First-principles data

Compound  Space group  Case  Theory  Remark  Relative energy (rocksalt phase = 0) [meV/atom]
cinnabar-type cadmium telluride  -  -  PBE+D3  doubtful: it includes the strain energy of another functional's geometry  -49.38
hexagonal germanium selenide  P63/mmc  -  PET-OMAD-S (machine-learned potential)  doubtful: it includes the strain energy of another functional's geometry  64.66
cubic zirconium nitride  F-43m  -  PET-OMat-S (machine-learned potential)  -  334.0
GeS  R3m  -  LAK  doubtful: it includes the strain energy of another functional's geometry  -57.16
wurtzite aluminum antimonide  P63mc  started as Cmc21  WC  -  -144.4
wurtzite lithium chloride  -  -  DFT (PBE)  -  -23.46
γ-GeTe  Pnma  -  DFT-LDA  doubtful  0.22
cubic barium sulfide  F-43m  -  PET-OMAD-S (machine-learned potential)  -  283.3
h-MgO  P63/mmc  -  PW91  -  69.04
cubic cesium chloride  F-43m  -  SevenNet-l3i5 (machine-learned potential)  -  105.9
hexagonal germanium antimonide  P63/mmc  -  r2SCAN meta-GGA  doubtful: it includes the strain energy of another functional's geometry  42.97
tetragonal sodium iodide  I41/amd  -  DFT-LDA  doubtful: it includes the strain energy of another functional's geometry  145.1
CsBr  P63/mmc  -  r2SCAN+D3(BJ)  -  77.74
hexagonal aluminum nitride  P-6m2  -  PET-MAD-S 1.6 (machine-learned potential)  -  597.5
cubic thallium chloride  F-43m  -  PET-OMAD-S (machine-learned potential)  -  107.3
zincblende scandium nitride  F-43m  -  DFT (PBE)  -  303.8
zincblende strontium oxide  -  -  TPSS  -  168.8